Calculated properties

A C atom (in C2H6ClSi; bonded to 3 H and Si; one of 2 alike) of reacted SiMe2Cl2 (split into C2H6ClSi (on Ir and O) and Cl (on Ir)) on Ir(111) with one fcc-bound O atom per four top-layer Ir atoms (2×2 periodicity) (at a coverage of 0.98/nm²) was studied in r2SCAN+rVV10 (remark: other products may be lower), where its C-H bond distance equals 1.09 Å, its C-Si bond distance equals 1.85 Å and its Δz above the uppermost heavy atom of the adsorbate-free surface equals 2.5 Å. An In atom (bonded to 6 O; 2.63 Å from the defect) at interstitial H (charge +1; as a hydroxyl; nearest metals In at 2.6 Å, In at 2.6 Å, In at 2.6 Å, In at 2.7 Å and In at 2.8 Å) in glassy In2O3 was studied in HSE06 on r2SCAN geometries (remark: such values missed their lab check, which had only other elements; a learned potential made the glass), where its ¹¹⁵In nuclear quadrupole coupling constant (C_Q) equals -146 MHz. gaseous NbF4(OiPr) (name: tetrafluoro(isopropoxo)niobium) was studied in r2SCAN-D4//ωB97X-D3(BJ) (remark: not checked against measurements; the ion is at best metastable), where its adiabatic ionization energy equals 9.87 eV. Within transition-state theory with Eckart tunneling on ωB97M-V//ωB97X-D3(BJ), the insertion BBr3(g) + SiF2(g) → BBr2SiBrF2(g) (remark: this method missed its lab check on rates; may be far slower at low pressure) is found to have a log₁₀ reaction probability per collision (100 °C, high-pressure limit) of -6.3, a log₁₀ reaction probability per collision (200 °C, high-pressure limit) of -6.0, a log₁₀ reaction probability per collision (300 °C, high-pressure limit) of -5.8 and a log₁₀ reaction probability per collision (400 °C, high-pressure limit) of -5.6. A nearest-neighbor V_O–Ba_Hf pair in monoclinic HfO2 (O site in a shell of 3 Hf, mean radius 2.08 Å, charge states +1 and 0 with net moments of 1 μB and 0 μB respectively) was studied in DD-r2SCAN (remark: one charge is never the lowest (negative U); the host also self-traps holes; such values missed their lab check), where its vertical photoionisation energy for hole release from charge state +1 equals 2.58 eV. Within DD-r2SCAN, Mo_In in ZB InP (lowest formation energy configuration for each q) (remark: the spin is unsure) is found to have a (0/+) CTL above the VBM of 1.14 eV, a dε(+1/0)/dP, referenced to the VBM of -17 meV/GPa and a pressure coefficient of EC − ε(+1/0) of 105 meV/GPa. Within r2SCAN+rVV10, H2 on clean Ni(111) (coverage 1.20 per nm², reacted: split into 2 × H (on Ni), 1 H-H bond opened) (remark: this method missed its lab check; other products may be lower) is found to have an adsorption energy of the reacted state relative to the gas-phase molecule (negative if exothermic) of -1.12 eV. Within PBEsol on r2SCAN geometries, vacancy-assisted Ga migration in trigonal Ni2Al3 in P-3m1 (substitutional on the Ni site, paired with V_Ni) (remark: not checked against measurements; the whole cell distorts, so it may depend on the cell's size; an upper bound; activation energies built on it missed their lab check) is found to have a migration energy in the (001) plane of 2.75 eV, an upper bound on the barrier to 3D long-range migration, Em of 2.96 eV and an energy of the highest solute–vacancy exchange transition state above the lowest-energy solute–vacancy pair of 1.42 eV. Within r2SCAN molecular dynamics, the recoil ejection of F from the surface of fluorinated rutile GeO2(110), with 5.6 terminal F and 5.6 bridging F per nm² (5.418 eV F recoil perpendicular to and away from the surface, outermost site, 1 F–Ge surface bond, cell area 1.07 nm², 0 K, one run) is found to have a m(F) within the atomic spheres at t = 7.73 fs of 0.00 μB, a m(F) within the atomic spheres at t = 17.91 fs of 0.00 μB, a m(F) within the atomic spheres at t = 32.6 fs of 0.54 μB, a m(F) within the atomic spheres at t = 50.59 fs of 0.67 μB and a m(F) within the atomic spheres at t = 74.58 fs of 0.72 μB. The removal of one surface atom as SiCl(g) on initially bare 4H-SiC(11-20) after adsorption of 7.5 Cl per nm² (cell area 1.07 nm²) was studied in rev-vdW-DF2//r2SCAN+rVV10 (remark: not checked against measurements; an upper bound), where its E_removal (easiest site found, any ligands from the surface) equals 3.58 eV. aqueous [Co(C6H12NO4)(H2O)2]⁺ (distorted octahedral, quartet, ligand bound by 2 alcohol OH, 1 amine N and 1 carboxyl O, protonated at coordinated alcohol O ×2; ligand, in any protonation state: bicinate) was studied in ωB97M-V/SMD//B3LYP-D4 with no outer waters, where its Co partial atomic charge (IAO) equals 1.40 e, its intrinsic atomic orbital charge on the bicinate ligand equals -0.56 e, its mean IAO fragment charge per aquo ligand equals 0.08 e, its most positive H atomic charge (IAO) equals 0.436 e and its spin population at the Co center equals 2.77. A nearest-neighbor F_i–F_O pair in monoclinic ZrO2 (charge -1, spin 1/2, on the O site with 3 Zr at a mean 2.09 Å, about C1 symmetry, nucleus: Zr with 7 O at 2.07 to 2.32 Å, 3.37 Å from the atom with the most spin) was studied in HSE (remark: hardly checked against measurements for such a metal; much of the isotropic part may be the PAW potential's error; the isotropic part is numerically unsure by about 3 MHz; the orbital term is left out, and may be large; the isotropic part lacks core polarization), where its A(⁹¹Zr) principal value (smallest in magnitude) equals 11.6 MHz, its zirconium-91 principal hyperfine coupling (intermediate in magnitude) equals 15.7 MHz and its ⁹¹Zr principal hyperfine coupling constant of largest magnitude equals 20.4 MHz.